First-principles data

Hf2IrSi2 in C2/m; r2SCAN+rVV10; electronic density of states near the Fermi level (within about 0.2 eV) 0.422 states/eV per atom
orthorhombic SnGe₃Si₆ in Imm2, orthorhombic, +2.25% shear deformation between [001] and [010]; r2SCAN meta-GGA; E(ε) − E(0) 2.386 meV per atom; tangential stress 1.534 GPa
monoclinic Co₂FeNi₆ in C2/m, monoclinic; MACE-MPA-0 (machine-learned potential); lowest zone-centre optic mode frequency (negative when imaginary) 127.9 cm-1
monoclinic Al₂GaSe₃ in C2/m, monoclinic; PET-OMAD-S+D3(BJ) (machine-learned potential); modulus of rigidity (Hill average) 18.30 GPa; E_Hill 46.26 GPa; Poisson's ratio (Hill) 0.264